At the harmonic transition-state theory on rev-vdW-DF2 level, the reaction CCHCHCHC* → CHCHCHC* + C* on Ir(111) precovered with 3.9 N per nm² (1.03 nm² cell) (remark: this method missed its lab check on clean surfaces' barriers; the barrier may be too high, as the path starts above the reactants' lowest state; the saddle has no imaginary mode on a rigid slab; the layer rearranges into a higher form than its reference, and a lower one may exist) shows a log10 of the forward rate coefficient in s⁻¹ at 200 °C of -6.8, a log10 of the forward rate coefficient in s⁻¹ at 300 °C of -3.4, a log10 of the forward rate coefficient in s⁻¹ at 400 °C of -1.0 and a log10 of the reverse reaction rate per site in s⁻¹ at unit coverages and 300 °C of 7.6.
According to HSE06 ΔSCF on r2SCAN+rVV10 geometries, a C atom (in a molecule with no bond to the surface; bonded to 3 H and N; one of 4 alike) of intact adsorbed Hf(NEtMe)4 on α-Al2O3 (0001) (hydroxylated, bridging OH: 15.3 nm⁻²) (areal coverage of 0.73 per square nanometer) (remark: its lab check passed, but had no case like this) has a C 1s binding energy (referenced to the vacuum level of the adsorbate-free surface, calibrated to one measured line) of 290.01 eV.
At the G0W0@ωB97X-D3(BJ)//ωB97X-D3(BJ) level, gaseous SiF4(PMe3) (name: tetrafluoro(trimethylphosphine)silicon) shows an ionization energy of occupied level 7, counted from the highest, degenerate levels grouped of 15.6 eV, an ionization energy of occupied level 8, counted from the highest, degenerate levels grouped of 15.6 eV, an ionization energy of occupied level 9, counted from the highest, degenerate levels grouped of 16.1 eV, an ionization energy of occupied level 10, counted from the highest, degenerate levels grouped of 16.1 eV, an ionization energy of occupied level 11, counted from the highest, degenerate levels grouped of 17.0 eV and an ionization energy of occupied level 12, counted from the highest, degenerate levels grouped of 17.4 eV.
At the HSE06 level, a missing O atom neighboring a Zr-on-Si substitution (v_O–Zr_Si) in α-quartz SiO2 (P3221) (spin state with total moment 0 μB for defect charge +2 and 1 μB for defect charge +1, metastable form of the defect at charge +2) (remark: one charge is never the lowest (negative U); such energies were too low in their lab check) shows a vertical emission energy for radiative electron capture at charge state +2 of 2.99 eV and a vertical photoionization energy for hole emission from charge state +2 of 4.83 eV.
According to HSE06, a native O interstitial (O_i) in monoclinic ZrO2 (total magnetic moment 0 μB for q = +2 and 1 μB for q = +1) (remark: a lower electronic state was found; one charge is never the lowest (negative U); the host also self-traps holes; such energies were too low in their lab check) has a vertical photoionization energy for hole emission from charge state +2 of 4.91 eV.
At the r2SCAN level, InGaZnO4 (R3m) with Ti on 25% of the Zn sites (3.1×10²¹ cm⁻³) (crystal with Ga and Zn in separate layers, periodic array of neutral dopants, at the undoped r2SCAN lattice, site symmetry m, no spin-orbit coupling) (remark: not checked against measurements; another form is close in energy, and other methods may prefer it) shows an electron–dopant scattering potential (rms matrix element × cell volume) for states 1.12 Å⁻¹ apart and 2.69 eV from the band edge of 6 eV Å³.
At the PBEsol at r2SCAN's lattice level, a H interstitial neighboring a native C interstitial (H_i–C_i) in C (Fd-3m) (charge 0, Cs symmetry, local vibrational mode: the 3rd highest of 7, a bend or wag of H across its bond to C) shows a harmonic frequency ω of 1754 cm⁻¹.
According to optB88-vdW//rev-vdW-DF2, the elementary step Al(dmap)(CH3)2* → Al(CH3)2* + dmap* on NiAl(100) (Al termination) (dmap: 1-dimethylamino-2-propoxide) (remark: this method puts whole depositions too far uphill) has a reaction energy with each species adsorbed separately of -0.07 eV.
According to r2SCAN+rVV10 on rev-vdW-DF2 geometries, an ordered monolayer of the silanetriol C12H25F3O3Si (O-H* + R-Si(OH)3 → O-Si(OH)2R* + H2O, R = 12,12,12-trifluorododecyl) on 4H-SiC(0001) with one OH on every top-layer Si atom (3.49 molecules/nm², 2 per cell) (remark: not checked against measurements; on the hexagonally stacked one of this polytype's two terraces; the silanes aren't cross-linked) has a per-molecule reaction energy ΔEr (from the uncoated surface and gaseous reactant, ΔEr < 0 favorable) of -1.42 eV.
At the r2SCAN level, the (001) surface of NiGe (Pnma) (MnP-type structure, axes b < a < c, 17.4 Å slab, relaxed in the 1×1 cell, cut between atomic planes 1.00 Å apart, with Ge outermost on both sides, for the Ni atom 0.72 Å below the outermost atom) shows an atomic displacement along the outward surface normal from the bulk-truncated position of -0.14 Å, a magnitude of the lateral shift from the unrelaxed bulk position of 0.11 Å, a QTAIM atomic charge of -0.18 e and a minimum Ni-Ge distance of 2.335 Å.
At the r2SCAN level, an O atom (bonded to 1 Ga and 2 Zn at 1.82 to 2.03 Å) in amorphous In-Ga-Zn oxide (In:Ga:Zn = 1:3:6) (defect-free, quenched sample 8) (remark: such values missed their lab check; a learned potential made the glass) shows a C_Q(¹⁷O) of -4.53 MHz and a quadrupole asymmetry parameter η of 0.74.
According to r2SCAN, an O atom (bonded to 3 In and 1 Zn; 2.53 Å from the defect) at interstitial H (charge -1; as H on metal; nearest metals In at 1.9 Å, In at 2.0 Å, Zn at 2.5 Å, In at 3.0 Å and In at 3.6 Å) in amorphous multicomponent oxide with In, Ga and Zn cations in a mole ratio of 10:1:1 (remark: not checked against measurements; a learned potential made the glass; usually not the lowest form at this charge; without the cell's charged background, about 0.2 eV higher per unit of positive charge; with the core hole its sign may differ) has a ΔEB(O 1s, initial state) with respect to the pristine-film O average of -0.09 eV and a defect-induced initial-state shift in the O 1s binding energy of the same atom of -0.32 eV.
At the RPBE level, solute Mg at the Mo(110)/bcc-Ta(110) CSL heterointerface (interfacial solute density of one atom per 0.63 nm², 9:8 surface cells in coincidence at 19.5°, tantalum layer strained by 1.1% and 1.1%) (remark: the same calculation in r2SCAN missed its lab check; an idealized interface, with no sites tried inside the Ta; an atom of the conductor has entered the other material) shows a Δ(2γ_int) per solute atom in the Rice-Wang model, solute on the Ta fracture surface (negative = embrittling) of -1.22 eV.
According to r2SCAN+rVV10, (Be, Ti) co-doped layered hexagonal GaN with 16.7% Be and 16.7% Ti on the cation sites, layers held flat (fully relaxed, single Ga32Be8Ti8N48 SQS) has an ECN(N) of 3.4 and an average bond distance of N to its bonded neighbors of 1.899 Å.
According to PBEsol at r2SCAN's lattice, a H interstitial neighboring a H interstitial (H_i–H_i) in sphalerite ZnTe (charge 0, nearly D2d symmetry, local vibrational mode: the 3rd highest of 4, mainly a rattling of the whole H2 molecule) has a vibrational wavenumber in the harmonic approximation using a cell with 64 sites and a single k point of 500 cm⁻¹.
At the r2SCAN level, a free-standing 0.97 nm diameter [100] nanowire of PdSi (Pnma) (28 atoms per repeat, as Pd14Si14) (remark: partly reconstructed from the ideal cut) shows an average change in bond distances from the unrelaxed bulk cut to the optimized geometry of -0.6 % and a maximum wire width measured from nucleus to nucleus of 9.5 Å.
According to r2SCAN+rVV10, InMe3 adsorbed on bare Ge(111), with adatoms and rest atoms (2×2) (non-dissociative adsorption, θ = 0.60 nm⁻²) (remark: at best metastable, as a reacted form is lower in r2SCAN+rVV10) has a deformation energy of the substrate of 0.08 eV, an E_def(adsorbate) of 0.24 eV, an adsorbate-surface interaction energy relative to the deformed fragments of -1.27 eV and a nonlocal dispersion contribution to the adsorption energy of -0.32 eV.
According to r2SCAN, an O vacancy near the interface of amorphous Hf0.5Zr0.5O2 on amorphous SiO2 (5.4 Å into the amorphous SiO2 from interface 1, total charge 0, reaction: Si-Si + H2 → Si-H + H-Si) (remark: one path at one site in one model; the products have a lower arrangement; not checked against measurements) has an energy change from the isolated neutral site and gaseous H2 to the final state of 1.51 eV.
According to HSE06 on r2SCAN geometries, a Zn atom (bonded to 4 O; 3.17 Å from the defect) at an O vacancy with one H 2.9 Å away (charge -1; as H on metal; the missing O was bonded to 4 Zn; the metals nearest to the vacant site are Zn at 1.1 Å, Zn at 1.6 Å, Zn at 2.2 Å, Zn at 3.2 Å and Zn at 3.3 Å) in amorphous multicomponent oxide with In, Ga and Zn cations in a mole ratio of 1:1:4 (remark: such values missed their lab check; a learned potential made the glass; metals trap two of the electrons, and in HSE06 such forms are almost never as stable as charge +1; includes a lasting rearrangement of the glass) has a ⁶⁷Zn quadrupolar coupling constant C_Q of 36.1 MHz.
At the RPBE//rev-vdW-DF2 level, the reaction Al(CH3CH(CH2)CH3)Cl2* → Al(CH3CH(CH2)CH3)Cl* + Cl* on Al/Cu-terminated η2-CuAl(001) (axes b < c < a) shows an ETS − EIS, with the adsorbed reactant as initial state of 0.65 eV and an apparent activation barrier, referenced to the gas-phase reactant of -0.47 eV.
According to r2SCAN ΔSCF on HSE06 geometries, an N atom (bonded to 1 H at 1.05 Å, 1 N at 1.52 Å and 2 Si at 1.92 to 1.96 Å; 1.5 Å from the defect's centre; 2.2 Å into the amorphous Si3N4 from the interface at the metal face (0001) of Al0.25Ga0.75N) at an N dangling bond (backed by two Si and one Ga) (charge +1; 1.4 Å into the amorphous Si3N4 from the interface at the metal face (0001) of Al0.25Ga0.75N) in a stack of polar-oriented Al0.25Ga0.75N with Si3N4 overlayers (remark: atoms' shifts narrowly missed their lab check; one small model of the interface; includes this model's interface dipole) has a N 1s XPS chemical shift relative to the average binding energy inside defect-free Al0.25Ga0.75N of 3.67 eV.
At the r2SCAN level, ZnO in the P63mc structure containing 5.9×10²⁰ molybdenum impurities per cubic centimeter on 1.39% of the zinc lattice positions (ordered neutral dopants, r2SCAN lattice parameters of the pristine host, site symmetry 3m) (remark: not checked against measurements) shows a mean normal strain (εxx + εyy + εzz)/3 on freeing the cell of 0.205 %, an eigenstrain along the c axis of -0.140 %, a strain normal to the c axis if the cell were allowed to relax of 0.377 %, a ratio of linear lattice strain to dopant concentration, ε/N of 3.48 Å3 and a calculated lattice-strain component of ΔEg upon doping of -0.003 eV.
At the CCSD(T)//ωB97X-D3(BJ) level, the gas-phase dissociative ionization e⁻ + PhNMe2 → Ph⁺ + NMe2 + 2 e⁻ (parent molecule: N,N-dimethylaniline) shows a thermochemical threshold at 0 K of 12.24 eV.
According to r2SCAN, oxygen atom occupying an interstitial hole at the (10-11) twin grain boundary in WC-type TaN (best interstitial site found, one segregated atom per 0.90 nm² of boundary plane) (remark: not checked against measurements) has a ΔE_seg (bulk interstitial reference in TaN, negative = segregation favored) of -3.23 eV.